Computed values

compound; symmetry; system; measured; theory; result
ScCoGa; Pnma; -; -; PBE; "density 6.17 g/cm³; energy above competing phases 9 meV/atom; cohesive energy 4.43 eV/atom; states at Fermi level 0.75 per eV per atom"
Sc2FeIr3; P6_3/mmc; -; -; r2SCAN; "density 12.44 g/cm³; cohesive energy 6.46 eV/atom; states at Fermi level 0.631 per eV per atom"
RbPt2S3; R-3m; -; -; PBE; "density 6.24 g/cm³; energy above competing phases -55 meV/atom; cohesive energy 4.20 eV/atom"
CsIO3; R3m; -; CsIO3 (phase not stated): density = 4.85 g/cm³ (298 K); r2SCAN+rVV10; "density 5.18 g/cm³; energy above competing phases -89 meV/atom; cohesive energy 3.25 eV/atom"
ordered Li2Zr0.5Ti0.5O3; C2/m; -; -; r2SCAN; "density 3.92 g/cm³; energy above competing phases 19 meV/atom; cohesive energy 5.71 eV/atom"
CuNi2O3; C2/c; -; -; r2SCAN+U; "density 6.78 g/cm³; energy above competing phases 42 meV/atom"
NbBr4; C2/m; -; NbBr4 (phase not stated): density = 4.72 g/cm³; r2SCAN+rVV10; "density 4.77 g/cm³; energy above competing phases -13 meV/atom; cohesive energy 3.60 eV/atom"
ScRhSi; P-62m; -; -; r2SCAN; "density 6.21 g/cm³; energy above competing phases 35 meV/atom; cohesive energy 5.85 eV/atom; states at Fermi level 0.30 per eV per atom"
CaY2Te4; P-3m1; without spin polarization; -; r2SCAN+rVV10; "density 5.08 g/cm³; cohesive energy 4.69 eV/atom"
CsCuO; P4/mmm; -; -; r2SCAN; "density 4.96 g/cm³; cohesive energy 3.42 eV/atom"
Sr3Co2O8; R-3m; -; -; r2SCAN+U; density 4.82 g/cm³
NaNi2AlO6; P2/c; -; -; r2SCAN+rVV10; "density 3.90 g/cm³; energy above competing phases 8 meV/atom; cohesive energy 4.93 eV/atom"
orthorhombic NaClO4; Cmcm; -; density = 2.5357 g/cm³ (orthorhombic), cohesive energy = 2.818 eV per atom; r2SCAN; "density 2.57 g/cm³; energy above competing phases 66 meV/atom; cohesive energy 2.94 eV/atom"
SmRuSi; P4/nmm; -; -; PBE; "density 7.68 g/cm³; energy above competing phases -26 meV/atom; states at Fermi level 0.79 per eV per atom"
IrCu3H6; R-3c; -; -; r2SCAN; "density 8.12 g/cm³; cohesive energy 3.20 eV/atom"
SrRh2Ge2; I4/mmm; -; -; r2SCAN; "density 7.64 g/cm³; energy above competing phases -111 meV/atom; cohesive energy 4.93 eV/atom; states at Fermi level 0.27 per eV per atom"